m-hafnium dioxide, N atom occupying an O lattice site complexed with a Ta atom occupying a Hf lattice site (N_O–Ta_Hf), charge +1, spin 1/2, on the O site with 3 Hf at a mean 2.08 Å, about C1 symmetry, nucleus: Hf with 6 O at 2.03 to 2.24 Å and 1 N at 2.22 Å, 2.22 Å from the atom with the most spin by PBEsol on HSE06 geometries (remark: this charge is never the stable one) → spin density integrated over the atom's Voronoi cell -0.005 electrons